DFT results

According to r²SCAN, a Ga atom (bonded to 5 O; 3.15 Å from the defect) at an O vacancy holding one H (charge +1; as H on metal; the missing O was bonded to 3 In and 1 Zn; nearest metals Zn at 2.0 Å, In at 2.0 Å, In at 2.7 Å, In at 3.1 Å and Ga at 3.3 Å) in non-crystalline InGaZnO$_4$ formed by cooling at 3 kelvin per picosecond (remark: not checked against measurements; a learned potential made the glass; without the cell's charged background, about 0.2 eV higher per unit of positive charge; with the core hole its sign may differ) has an initial-state Ga 1s core-level binding energy shift relative to the Ga average in the defect-free film of 0.03 eV and an initial-state chemical shift of the Ga 1s XPS binding energy from the same atom's defect-free value of 0.02 eV.